Calculations on a missing Ag atom in alpha-AgAlO2 with the study of a defect (r2SCAN, against HSE06's band edges) yield a formation energy of the defect with the Fermi level at mid-gap, under growth conditions that favour it of 0.84 eV.

With r2SCAN, we obtain for PdPt7 in Fm-3m (no spin) a modulus of elasticity in shear of 56.3 GPa and a Young's modulus of 158 GPa.

Calculations on Co2Au2O5 in P42mc with r2SCAN+U yield a net magnetization of 0.00 Bohr magnetons per atom.

With r2SCAN, we obtain for ordered FeGa1.5Al2.5 in P21 an E_form of -0.12 eV per atom.

With PBEsol+DMFT at 600 K with a fixed double counting, we obtain for Ni4Cu in R-3m (double counting: fixed, bands: pbesol, kelvin: 600) a minimum of the magnetic-ion character at the VBM and at the CBM (DMFT, 0 if gapless or if the gap is set by a wide band) of 0.00 %.

Calculations on the Fe2TiSb(111) surface in Fm-3m with r2SCAN yield an E_surf of 1.62 J m-2.

Calculations on VSnAs2 in P3 with r2SCAN+rVV10 yield a net magnetization of 0.01 Bohr magnetons per atom.

With r2SCAN+U, we obtain for Ca2NiMoO6 in P4/mmm an E_form of -2.33 eV per atom.

With r2SCAN, we obtain for MnPtGa in F-43m a mass per unit volume of 10.01 g cm⁻³, an energy relative to competing phases of 107 meV atom⁻¹, a cohesive energy of 4.47 eV per atom and a DOS(E_F) of 0.43 per eV per atom.

With r2SCAN, we obtain for V2W2O9 in R-3c a modulus of elasticity in shear of 104 GPa and a Young's modulus of 267 GPa.

Calculations on Zr12Nb3Ni15In10Bi5 in C2 with revTPSS yield a computed band-gap energy of 0.00 eV.

Calculations on RbInGeCl6 in P21/c with r2SCAN yield a computed band-gap energy of 3.57 eV.

Calculations on Sn3S5 in P63/mmc with r2SCAN+rVV10 yield a mass per unit volume of 4.48 g cm⁻³, an energy relative to competing phases of 317 meV atom⁻¹, a cohesive energy of 3.43 eV per atom and a DOS(E_F) of 0.53 per eV per atom.

With r2SCAN, we obtain for NbMnB in P-62m a modulus of elasticity in shear of 196 GPa and a Young's modulus of 479 GPa.

Measurements on VO2 (P21/c) find a work function of 4.81 eV. With r2SCAN, we obtain for the B-phase VO2(001) surface an electron work function of 5.08 eV.

Calculations on Ba3SrZn2Ir2O12 in Pn-3m with r2SCAN yield an E_form of -2.00 eV per atom.